Calculated properties

| Compound | Symmetry | Theory | Energy offset between the first and second valence bands [eV] |
|---|---|---|---|
| Tm3HoRb4Se8 | R-3m | r²SCAN+rVV10 | 0.00 |
| AcBa2TlO5 | Cmc21 | DFT-r2SCAN | 0.00 |
| La2AuInTe5 | Cmc21 | r²SCAN+rVV10 | 0.00 |
| HgS | Fddd | r²SCAN+rVV10 | 0.68 |
| ScNaRb2Br6 | Fm-3m | r²SCAN+rVV10 | 0.00 |
| C12H19Cl3N2O | P1 | r²SCAN+rVV10 | 0.01 |
| AlNdH6 | R-3m | DFT-r2SCAN | 0.07 |
| CuGaCOCl4 | P-1 | r²SCAN+rVV10 | 0.00 |
| Hf2La2O5S2 | I4/mmm | DFT-r2SCAN | 0.00 |
| Be2NaAsH2 | P21/m | DFT-r2SCAN | 0.00 |
| Li3IBr2 | Cc | r²SCAN+rVV10 | 0.10 |
| RhK2O2F | P-3m1 | DFT-r2SCAN | 0.87 |
| Sr6Sb2O11 | P1 | DFT-r2SCAN | 0.00 |
| C13H13N3O | Pc | r²SCAN+rVV10 | 0.00 |
| C7H5ON | P-1 | r²SCAN+rVV10 | 0.00 |
| orthorhombic GaLiS2 | - | DFT-r2SCAN | 0.02 |
| Hf2LaF11 | Ibam | DFT-r2SCAN | 0.00 |
| C6H16CaN14O10 | P-1 | r²SCAN+rVV10 | 0.60 |
| PdTe2O5 | C2/c | r²SCAN+rVV10 | 0.19 |
| PtLa2SrO5 | P4/mbm | DFT-r2SCAN | 0.00 |
| NbBa3NaO6 | R-3c | DFT-r2SCAN | 0.00 |
| BaGeB2Se6 | P1 | DFT-r2SCAN | 0.16 |
| LaHCl2 | P63/mmc | r²SCAN+rVV10 | 0.00 |
| C2H6O2N4 | P21/c | r²SCAN+rVV10 | 0.02 |